How well do first-principles methods describe ThRu3B2 (P6/mmm)?

Lattice constant a. Calculations give 5.516 Å with r2SCAN. In the lab it is 5.526 Å (hexagonal CeCo3B2 type) and 5.528 Å (hexagonal CeCo3B2 type).